{"formula": "AlCuNiTi", "sg": "P4mm, no. 99", "xc": "PBE", "E_f [eV per atom]": -0.36}
{"formula": "Al2GaN3", "sg": "Immm, no. 71", "case": "+1.6% uniaxial strain along [100], other dimensions held", "xc": "PBEsol", "static dielectric constant ε_0": 27.7}
{"formula": "silicon-I", "xc": "LDA", "remark": "without LO-TO splitting", "maximum zone-center phonon frequency (no LO-TO splitting) [cm⁻¹]": 519, "lab value": "highest zone-centre phonon = 520.2 cm⁻¹ (diamond, single crystal, 298 K, Raman scattering)"}
{"formula": "β-tridymite SiO2", "sg": "P63/mmc", "case": "+2% biaxial strain in the (0001) plane", "xc": "PBEsol", "calculated VBM–CBM gap [eV]": 5.26, "lab value": "unstrained SiO2 (quartz, P3121): band gap = 9.0 eV (approximate)"}
{"formula": "PtHfS2Te2", "case": "sheet, +2% uniaxial strain in its plane, at right angles to a shortest lattice vector", "xc": "PBEsol", "a-axis lattice constant [Å]": 3.730, "b-axis lattice constant [Å]": 6.245, "mean nearest-neighbor separation [Å]": 2.518, "vertical height h between the lowest and highest atoms [Å]": 3.264, "longest Te–neighbour distance in the first coordination sphere [Å]": 2.874, "in-plane lateral strain [%]": -0.117}
{"formula": "In2CuLiTe4", "sg": "I-4, no. 82", "case": "+3% biaxial strain in the (001) plane", "xc": "HSE06", "calculated minimum direct band gap [eV]": 1.339}
{"formula": "Hf3SnO8", "sg": "Pmm2", "xc": "MACE-MPA-0 (machine-learned potential)", "mean atomic volume [A^3/atom]": 11.4}
{"formula": "GeScSbSe4", "sg": "I-4m2", "xc": "PBEsol", "a-axis lattice constant [Å]": 5.551, "c lattice constant [Å]": 11.02, "ρ_calc [g/cm3]": 5.432, "mean nearest-neighbor separation [Å]": 2.710}
{"formula": "SmOCl (samarium oxychloride)", "sg": "P4/nmm, no. 129", "case": "+1.6% biaxial strain in the (110) plane", "xc": "HSE06", "magnetic moment per atom [μ_B/atom]": 1.67}
{"formula": "ordered InSe0.5S0.5", "case": "sheet", "xc": "PBE0@PBE", "calculated VBM–CBM gap [eV]": 3.27}
{"formula": "PtCu2", "sg": "P-3m1", "case": "+0.5% biaxial strain in the (0001) plane", "xc": "PBE", "DOS within ~0.2 eV of E_F [states/eV per atom]": 0.376, "mean magnitude of the group velocity on the Fermi surface [10⁵ m/s]": 8.000, "strain energy [meV atom⁻¹]": 0.694, "⟨σ_∥⟩ (tension positive) [GPa]": 1.658}
{"formula": "Ga3AsSb2", "sg": "P3m1, no. 156", "xc": "PET-OMAD-S (machine-learned potential)", "E_f [eV per atom]": -0.16}
{"formula": "Cu11Ag3Co2", "sg": "P3m1, no. 156", "xc": "MACE-MPA-0 (machine-learned potential)", "mean atomic volume [A^3/atom]": 13.2}
{"formula": "B3 aluminum antimonide", "xc": "HSE06@PBE", "calculated minimum direct band gap [eV]": 2.134, "lab value": "smallest direct gap = 2.22 eV (single crystal, 300 K, p-type, electroreflectance)"}
{"formula": "PdCo4Fe5", "sg": "P4/mmm, no. 123", "xc": "PBEsol", "magnetic moment per atom [μ_B/atom]": 2.10}
{"formula": "VZrHfN3", "sg": "P-3m1, no. 164", "xc": "revPBE", "DOS within ~0.4 eV of E_F [states/eV per atom]": 0.508, "spin polarization near the Fermi level [%]": 21.38, "maximum local spin moment [Bohr magnetons]": 0.761}
{"formula": "AgMo", "sg": "Cmmm, no. 65", "case": "-3% uniaxial strain along [100]", "xc": "PBEsol", "mean atomic volume [A^3/atom]": 15.8}
{"formula": "Mn4Hg3Pd", "sg": "Im-3m", "xc": "LDA", "ρ_calc [g/cm3]": 12.54, "mean nearest-neighbor separation [Å]": 2.712, "a-axis lattice constant [Å]": 6.263, "mean distance between the mercury site and the 8 closest atoms [Å]": 2.712}
{"formula": "SnAl2BaO6", "sg": "R32, no. 155", "case": "at 7.5 GPa", "xc": "SevenNet-0 (machine-learned potential)", "mean atomic volume [A^3/atom]": 10.9}
{"formula": "glaserite-type Cr2NaK3O8", "xc": "PBEsol", "remark": "doubtful", "conduction-band effective mass [m0]": 4.86}
{"formula": "ordered TiSi0.5Ge0.5", "sg": "Pmmm, no. 47", "xc": "PBEsol", "mean atomic volume [A^3/atom]": 14.9}
{"formula": "ordered AlSe0.25S0.75", "sg": "Pm, no. 6", "xc": "r2SCAN", "softest optical mode frequency at q = 0 (negative if unstable) [cm⁻¹]": 73.57}
{"formula": "GaBNSb", "sg": "Pmn21, no. 31", "xc": "PBEsol", "E_f [eV per atom]": 0.01}
{"formula": "Hf2WMo2C5", "sg": "R-3m", "xc": "PBEsol", "DOS within ~0.2 eV of E_F [states/eV per atom]": 0.424}